Calculated properties

According to r2SCAN meta-GGA, Si on Al's site next to a vacancy of Al in wurtzite AlN (P63mc) (charge +1, C1 symmetry) (remark: the ground state's spin is unsure) has a minimum Si-N bond distance at the defect site of 1.716 Å and a total magnetic moment (spin contribution) of 3 μB.